Calculated properties

We ran LDA on HgScAu2Si2 (P-6m2) (+1.5% biaxial strain in the (0001) plane) and found that its computed E_g is 0.0 eV.
We ran HSE06 on intermetallic SrMgAu2In2 (P-3m1, trigonal) and found that its mean density of states in a window of roughly ±0.2 eV centred on E_F is 0.334 states/eV per atom, its G_Hill is 18.64 GPa, its VRH Young's modulus is 50.27 GPa, its stiffness matrix element C11 is 105.7 GPa, its stiffness matrix element C12 is 78.63 GPa and its stiffness matrix element C13 is 24.49 GPa.
We ran vdW-DF-C09 on intermetallic MgRuGa (Pmmm, orthorhombic) (+0.8% biaxial strain parallel to (100)) and found that its volume per atom is 18 A^3/atom.
When Ir4Ni (R-3m) is calculated with r2SCAN, the theoretical density is 20.25 g/cm³, the average nearest-neighbor distance ⟨d_NN⟩ is 2.621 Å, the unit-cell edge length a is 2.699 Å, the lattice parameter c is 32.28 Å and the average Ni-site bond length (12 nearest neighbors) is 2.634 Å.
When HgMg3STe3 (P3m1, trigonal) is calculated with PBEsol+U, the hole eff. mass (directional harmonic avg.) is 0.203 m0.
We ran r2SCAN on barium vanadium fluoride (BaV2F6) (P-31m, trigonal) (remark: not the ground state) and found that its lowest optical phonon frequency at Γ (imaginary shown as negative) is 72.13 cm^-1.
We ran r2SCAN+D3(BJ)+SOC on niobium molybdenum nitride (NbMoN2) (Pmc21, orthorhombic) and found that its volume per atom is 10 A^3/atom.
We ran SCAN on LaTeO (I4/mmm) and found that its computed E_g is 0.7 eV.